First-principles data

Formula, Space group, Case, Method, Typical distance from Rh to the nearest Rh [Å], Typical distance from Rh to the nearest Co [Å], Typical distance from Rh to the nearest Si [Å], Typical distance from Co to the nearest Co [Å], Typical distance from Co to the nearest Si [Å], Typical distance from Si to the nearest Si [Å]
cobalt disilicide (CoSi₂), Fm-3m, "random distribution of Rh on the Co sublattice, 2.9 per 100 lattice sites, or 9% of the Co sites", PBEsol, 3.82, 3.77, 2.41, 3.74, 2.29, 2.61